Computed values

Sc2Te3 [P21/m]; SevenNet-0 (machine-learned potential); K0: 18 GPa